[optB88-vdW] Co2NiSi6 (C2/m): density of electronic states g(E) within roughly 0.4 eV on either side of the Fermi level = 0.249 states/eV per atom
[MACE-MPA-0 (machine-learned potential)] Hg4S5Zn (R3m): Hill shear modulus = 16.26 GPa, E_VRH = 44.04 GPa, elastic modulus C11 = 75.25 GPa, elastic modulus C12 = 37.37 GPa, elastic modulus C13 = 34.82 GPa, elastic modulus C33 = 91.37 GPa
[PET-OMat-S (machine-learned potential)] AgCl6K4Na (Cmmm) (remark: doubtful: the cell and its end members may not have kept one structure): energy of mixing ΔE_mix (reference states: K2NaCl3 and K2AgCl3, both in space group I4/mmm) = -1.549 meV/atom
[PBEsol] α-cesium chloride (Pm-3m), V_Cl^×, 32 atoms per supercell: total magnetic moment per cell = 1.002 μB, highest spin magnetic moment among all atomic sites = 0.011 μB